{"formula": "H/Si(100)-(2×1) at 1 ML coverage (one H on each dimerized Si)", "case": "band of the antisymmetric C-H stretch of CH2 bonded to two C (one mode per cell) at the reacting site after the step Si-H* + Ru(EtCp)(dmpd) → Si-Ru(EtCp)* + Hdmpd (dmpd = 2,4-dimethylpentadienyl), simulation cell of 1.2 nm²", "xc": "r²SCAN+rVV10", "remark": "not checked against measurements; the product may have lower forms", "out-of-plane IR intensity per cell [km/mol]": 0.5}
{"formula": "pristine Ru(0001)", "case": "band of the W-Cl stretch of Cl bonded to W (one mode per cell) at the reacting site before the step WCl4* → WCl3* + Cl* (earlier: WCl5 dissociates at its bond to Cl), simulation cell of 1.0 nm²", "xc": "r²SCAN+rVV10", "remark": "not checked against measurements; other bonds also changed, which the equation doesn't show", "out-of-plane IR intensity per cell [km/mol]": 28}